Computed values

extra hydrogen atom in an interstitial position near the boundary between Al2O3 (amorphous) and MoS2 (monolayer), depth 0.1 Å in 1L-MoS2 (from interface 2), 1 O neighbours at q = +1, 1 Al neighbours at q = -1 / TASK (remark: one site in one model; shallow levels aren't counted; includes a wider rearrangement of the stack; its depth differs with its charge) / thermodynamically stable charge state over the entire 1L-MoS2 band gap 1 e